First-principles data

DFT-LDA predicts that the (11-20) surface of Zn2STe (R3m) (6.1 Å film) (remark: doubtful: it includes the strain energy of another functional's geometry) has a surface energy γ of 0.49 J/m2. PET-OMAD-S (machine-learned potential) predicts that the (10-10) surface of CuH (P63mc) (9.8 Å film) has a surface energy γ of 0.38 J/m2. GGA-PBE gives the (110) surface plane of ordered Ge0.5Si0.5O2 (#20) (d_slab = 15.2 Å) a surface energy γ of 0.92 J/m2. GGA-PBEsol predicts that the (110) surface plane of half-Heusler TiNiSi (d_slab = 7.8 Å) has a surface energy γ of 2.61 J/m2.